DFT results

gaseous SnMe3, name: trimethyltin by ωB97M-V without VV10//ωB97X-D3(BJ) → μ 0.24 D
CCHCHCHC* dissociation to CCHCHCC* + H* at the (10-15) surface of ruthenium by harmonic transition-state theory on rev-vdW-DF2 (remark: this method missed its lab check on barriers) → log10 k_fwd (s⁻¹) at 200 °C 5.2, log10 k_fwd (s⁻¹) at 300 °C 6.6, log10 k_fwd (s⁻¹) at 400 °C 7.6, log10 of the backward rate constant in site⁻¹ s⁻¹ at 300 °C and unit coverages 6.7
hexagonal boron nitride, oxygen interstitial defect (Oᵢ) by DD-RSH-CAM (remark: a lower state may be missing; this method missed its lab check on levels) → zero-phonon line for electron capture in charge state 0 3.41 eV, Franck-Condon shift dFC for capture of an electron by a center of charge 0 3.22 eV, mean phonon energy ħω for electron capture at q = 0 55 meV, lower limit on the Huang–Rhys factor for electron capture by a center of charge 0 58.7, classical barrier for nonradiative electron capture in the 0 charge state 0.00 eV
the reaction Al(CH3)Cl* → AlCl* + CH3* on Al/Ni-terminated NiAl(110) by RPBE//rev-vdW-DF2 → activation energy (Ea) relative to the adsorbed reactant state 0.86 eV
short-circuited capacitor of tetragonal P4mm BaTiO₃(001) with Co-terminated CoAl(001) electrodes, 16 cation planes thick, ending in TiO2 below and BaO above, CsCl-type CoAl strained to fit the film, abrupt single-domain model by RPBE on r2SCAN+rVV10 geometries (remark: not checked against measurements; carriers spilled into the film in r2SCAN+rVV10, so barriers and fields reflect a pinned band edge, not the interface; sensitive to spin; such voltages were far off in lab checks, mostly with the wrong sign) → built-in potential Vbi (n-type Schottky barrier at the top electrode minus that at the bottom, at D = 0) -0.05 V
methylated amorphous SiO2 (a model of SiOCH), with 2.8 Si-CH3 and 1.4 OH per nm², reaction Ru(dmbd)(CO)3 → Ru(dmbd)(CO)2* + CO (Ru(dmbd)(CO)3 = tricarbonyl(2,3-dimethylbutadiene)ruthenium), 1.45 nm² cell, gas at 10 Pa by transition-state theory on optB88-vdW//r2SCAN+rVV10 (remark: r2SCAN+rVV10 missed its lab check on sticking probabilities; one patch of a glass that a learned potential made; the slab may have a lower form) → Arrhenius activation energy of the reaction from the adsorbed state at 250 °C 1.55 eV, log10[k(250 °C)/s⁻¹] for the adsorbed precursor state reacting -1.8, log10 of the rate constant of the reverse reaction in s⁻¹ at 250 °C 9.5, lg of the reactive collision probability at the surface at 250 °C -12.9
Σ11 (441)/(-2-25)[1-10] asymmetric tilt grain boundary in bcc Ta by r2SCAN + Landauer transport (remark: this method missed its lab check; may depend on the cell's size) → ASR (area-specific resistance) 0.918 fΩ m², mean electron reflection probability for incidence from the (441) grain 61.1 %, mean electron reflection probability for incidence from the (-2-25) grain 61.5 %, Landauer conductance per unit area 0.6674 ×10¹⁵ S/m²
wurtzite AlN (space group P63mc), interstitial C, net spin 1 μB at charge -1 and 0 μB at charge -2, in a metastable form at charge -1 by DD-r2SCAN + one-dimensional multiphonon theory with HSE06 coupling (remark: such values missed their lab check badly, and real capture can be far faster) → direct multiphonon electron capture cross-section at room temperature, charge state -1 1.2e-22 cm²
gas-phase reaction Zr(NHiPr)(NMe2)3 → ZrH(NMe2)3 + HN=CMe2 by CCSD(T)//PBE0-D3(BJ) (remark: not checked against measurements; the saddle lies below the separated products) → one-step enthalpic barrier at 298 K 142.5 kJ mol⁻¹
gaseous SiCl3I by PBE0-D3(BJ) → Si-Cl bond distance, center to ligand 2.027 angstrom, Si-I bond distance, center to ligand 2.411 angstrom, IAO charge on the central Si 0.96 e, QTAIM charge on the central Si 2.77 e
B solute at the bcc Mo Σ17(530)[001] STGB, solute in interstitial positions, 3.46 per nm² of boundary area by LAK + Landauer transport (remark: the same calculation in r2SCAN missed its lab check on pure metals' clean boundaries; the solute changed the boundary's structure; may not be converged) → added area-specific resistance vs. the undoped boundary -0.055 fΩ m², ASR (area-specific resistance) 0.881 fΩ m², mean probability of electron backscattering at the interface 50.5 %, Landauer conductance per unit area 0.5727 ×10¹⁵ S/m²
Co dissolved interstitially in amorphous silicon nitride SiN:H with 20% H, net charge 0, mean of the cells by HSE06 on r2SCAN geometries (remark: not checked against measurements; the glass is a bond-switching model) → barrier for 10 Å migration out of its deepest site 2.17 eV